Simulation summary

Pt$_{3}$AuZn$_{4}$ [P4/mmm], +1.5% uniaxial strain along [100] by AM05 => density of states within about 0.2 eV of the Fermi level 0.236 states/eV per atom
ordered ZnS$_{0.25}$Se$_{0.25}$Te$_{0.5}$ [C2/m] by r2SCAN => density of states within about 0.2 eV of the Fermi level 0.233 states/eV per atom